crystal	space group	system	functional	remark	result
Sr₂HfGeO₆	Fm-3m	-	PBEsol	-	mean electronic dielectric constant ε_∞ 4.331; long-wavelength index of refraction (isotropic average) 2.081; optical anisotropy Δn (n_e − n_o) 0.000
Fe₆Co₄NiPt	C2/m	-	PBE	-	enthalpy of formation -0.02 eV atom⁻¹
wurtzite CdTe	-	(11-20) face, 9.2 Å film	PBE	doubtful: it includes the strain energy of another functional's geometry	surface energy γ 0.16 J m-2
PdNi4	R-3m	(10-11) surface, 6.7 Å film	PBE	-	surface energy γ 1.92 J m-2
Zn₆Ga₂AlBN₈	P1	-	PBE+D3(BJ)	-	cell volume per atom 13.2 A^3/atom
Sc₂InAlO₆	R3	tin-for-scandium substitution (site 2 of 2), 1 in 8	HSEsol	-	theoretical largest gap near E_F 3.365 eV; theoretical highest occupied to lowest unoccupied eigenvalue gap 0.759 eV; M_tot per cell 1 μ_B; highest spin moment of any atom 0.158 μ_B
In₃AlP₃Sb	Aem2	-	PET-MAD-S 1.6 (machine-learned potential)	-	bulk modulus B 61 GPa
MnP-type PdGe	-	(001) face, 12.4 Å film	PBEsol	-	average distance from each atom to its closest neighbor 2.485 Å; vertical distance between the film's topmost and bottommost nuclei 11.24 Å; minimum interatomic distance 2.472 Å
Au	-	(111) face, 11.8 Å film	PBE	-	DOS within ~0.2 eV of E_F 0.252 states/eV per atom
ordered W₀.₅Mo₀.₅Al₅	P312	neutral aluminum vacancy (site 2 of 5), 36-atom cell	PBEsol	-	DOS within ~0.4 eV of E_F 0.284 states/eV per atom
TiNbC2	R-3m	-	PBEsol	-	enthalpy of formation -0.81 eV atom⁻¹
CdZn₂O₃	Cm	manganese-for-zinc substitution (site 4 of 4), 12.5% Mn	r2SCAN	-	lattice constant a 12.33 Å; b-axis length 3.353 Å; lattice parameter c 7.998 Å; average distance from the dopant site to its 4 nearest neighbors 2.024 Å; ΔV/V (per-atom volumes) 0.910 %